tetragonal Sr<sub>2</sub>Ir<sub>3</sub>AgGa<sub>4</sub> in P-4m2, neutral Ir vacancy (VIr) (4-fold site), supercell size: 30 atoms
functional: PBEsol
electronic density of states near the Fermi level (within about 0.4 eV): 0.514 states/eV per atom

LaY2Ga6 in P-31m, Al substituting for Ga, 1 in 18
functional: PET-MAD-S 1.6 (machine-learned potential)
energy of substitution: 0.38 eV

HfNb<sub>2</sub>Se<sub>6</sub>, substitutional Ta on the Nb site (TaNb) in a sheet, 1/6 substitution
functional: r²SCAN+SOC
remark: doubtful: the cells may differ in a second way, such as a distortion that only some of them made, so their differences needn't come from the stated change
electronic density of states near the Fermi level (within about 0.4 eV): 0.297 states/eV per atom

Mg2Nb2O7 in C2/m, (110) surface, 10.4 Å film
functional: HSEsol
CBM depth below vacuum: 3.53 eV

Rh8Pd in I4/mmm, neutral Pd-on-Rh antisite (next to 2 Pd and 10 Rh), 27-atom cell, Rh-rich
functional: HSE06
remark: doubtful: it includes the strain energy of another functional's geometry
E<sub>f</sub>: -0.11 eV

VW2Cr3 in P4/mmm
functional: PBEsol
elastic stiffness coefficient c<sub>33</sub>: 510.3 GPa
elastic stiffness coefficient c<sub>44</sub>: 87.53 GPa
Poisson's ratio (Voigt–Reuss–Hill average): 0.314
polycrystalline longitudinal elastic wave velocity v<sub>l</sub>: 5.973 km/s
aggregate shear-wave velocity V<sub>S</sub>: 3.110 km/s
elastic-constant Debye temperature T<sub>D</sub>: 440.9 K

Mg2HgZn2Te5 in Imm2, neutral Te vacancy (next to 2 Hg and 2 Zn), 30-atom cell, from the pure elements
functional: PBEsol
E<sub>f</sub>: 1.76 eV

orthorhombic Y<sub>6</sub>RhZn<sub>5</sub> in Cmmm, (010) slab, t<sub>film</sub> = 14.8 Å
functional: r2SCAN
mean distance to the closest neighbouring atom: 2.960 Å
height difference between the highest and lowest nuclei in the film: 12.47 Å
minimum atomic pair distance r<sub>min</sub>: 2.831 Å

BaAgSi, (11-20)-oriented film, approximately 11 Å thick, indexed in the ordered unit cell, with Zn on the outermost Ag sites
functional: HSE06
vacuum work function: 3.09 eV

AcFBrI, two-dimensional crystal
functional: HISS
computed largest spacing between adjacent energy levels near the Fermi level: 5.069 eV
computed gap between the highest occupied and lowest unoccupied levels: 5.069 eV

monoclinic In<sub>3</sub>BiSe in P2<sub>1</sub>/m, (100) slab, t<sub>film</sub> = 19.5 Å
functional: PBEsol+D3(BJ)
remark: doubtful: it includes the strain energy of another functional's geometry
specific surface energy: 0.84 J m⁻²

trigonal Ta<sub>4</sub>Nb<sub>5</sub> in P-3m1, (10-10) slab, t<sub>film</sub> = 12.0 Å
functional: PBEsol
specific surface energy: 2.74 J m⁻²